Simulation summary

| Formula | Space group | Functional | Result |
|---|---|---|---|
| trigonal Zn2Au2Ca3P4 | P-3m1, No. 164 | DFT-r2SCAN | mean Bader basin volume (Ca) 13.4 Å³; mean Bader basin volume (Au) 24.7 Å³; mean Bader basin volume (Zn) 14.9 Å³; mean Bader basin volume (P) 25.7 Å³ |
| cubic ZnIrRhV | F-43m, No. 216 | DFT-r2SCAN | mean Bader basin volume (V) 8.9 Å³; mean Bader basin volume (Rh) 16.0 Å³; mean Bader basin volume (Ir) 19.0 Å³; mean Bader basin volume (Zn) 10.1 Å³ |
| Heusler InMnAu2 | - | DFT-r2SCAN | mean Bader basin volume (Au) 22.0 Å³; mean Bader basin volume (Mn) 12.0 Å³; mean Bader basin volume (In) 16.0 Å³ |
| orthorhombic TiCuSrSe3 | Cmcm, No. 63 | DFT-r2SCAN | mean Bader basin volume (Sr) 18.8 Å³; mean Bader basin volume (Cu) 13.2 Å³; mean Bader basin volume (Ti) 11.1 Å³; mean Bader basin volume (Se) 29.3 Å³ |
| monoclinic AgBa3I2 | C2/m, No. 12 | r2SCAN+rVV10 | mean Bader basin volume (Ag) 50.5 Å³; mean Bader basin volume (Ba) 32.6 Å³; mean Bader basin volume (I) 52.9 Å³ |
| monoclinic ZrCe2Cs3S6 | C2/m, No. 12 | r2SCAN+rVV10 | mean Bader basin volume (Cs) 35.4 Å³; mean Bader basin volume (Ce) 20.9 Å³; mean Bader basin volume (Zr) 13.7 Å³; mean Bader basin volume (S) 31.3 Å³ |
| monoclinic Pt4Ce2Si2P | Cm, No. 8 | DFT-r2SCAN | mean Bader basin volume (Ce) 19.2 Å³; mean Bader basin volume (Pt) 22.9 Å³; mean Bader basin volume (Si) 12.1 Å³; mean Bader basin volume (P) 15.3 Å³ |
| TlZnSnBr5 | C2/c | r2SCAN+rVV10 | mean Bader basin volume (Tl) 33.9 Å³; mean Bader basin volume (Zn) 13.9 Å³; mean Bader basin volume (Sn) 23.7 Å³; mean Bader basin volume (Br) 39.5 Å³ |